crystal & space group & system & functional & remark & result \\
\hline
Ti₃Ge & P4₂/n, no. 86 & - & r²SCAN & - & largest local moment 0.67 μB; saturation magnetization 0.00 T; magnitude of the spin polarisation of the Fermi-level density of states 0.00 %; FM stabilisation energy against the most favourable competing order -32 meV per magnetic atom \\
ZrMn₇Ba₁₆O₃₂ & C2/m, no. 12 & - & r²SCAN+U & - & crystallographic density Dx 6.34 g/cm3; formation energy ΔEcp relative to the most competing phases 20 meV/atom \\
MoGd₃O₇ & P2₁2₁2₁, no. 19 & - & r²SCAN+U & - & net magnetization 0.00 μB/atom \\
Bi₂Pb₃Te₆ & R3̄m, no. 166 & - & r²SCAN+rVV10 & - & B0 36 GPa \\
TaZr₇O₁₆ & P1, no. 1 & - & r²SCAN & - & formation energy from the elements -3.59 eV atom⁻¹ \\
MoAl₃₅N₃₆ & P3m1, no. 156 & - & HSEsol & the magnetic order is undecided & largest local moment 0.46 μB; saturation magnetization 0.02 T \\
Mg3Pt & P63cm & (10-10) surface & r²SCAN & - & surface formation energy 1.06 J m⁻² \\
GaSc₂Te & Cmcm, no. 63 & - & r²SCAN+rVV10 & - & calculated bandgap 0.00 eV \\